{"compound": "a single Co adatom on Cu(100) with a quarter monolayer of O", "method": "RPBE", "remark": "not checked against measurements; the search for paths was incomplete; the added element's arrangement is assumed", "lowest hopping diffusion barrier [eV]": 1.351}
{"compound": "single Ta atom adsorbed on Pt(111) at a biaxial strain of −1.5%", "method": "DFT-PBEsol", "remark": "not checked against measurements", "lowest hopping diffusion barrier [eV]": 0.178}